Computed values

Compound; Symmetry; Functional; Remark; Energy of formation [eV per atom]
MgCaTe₂O₈; P3̄m1, no. 164; MACE-MPA-0+D3(BJ) (machine-learned potential); -; -1.7
wurtz-stannite Ag2HgGeS4; Pmn21; WC; doubtful: it includes the strain energy of another functional's geometry; -0.2
Cs4SeSO6; P3m1; SevenNet-l3i5 (machine-learned potential); -; -1.6
Mo₃W₄C₇; P6̄m2, no. 187; OFR2; doubtful: it includes the strain energy of another functional's geometry; -0.3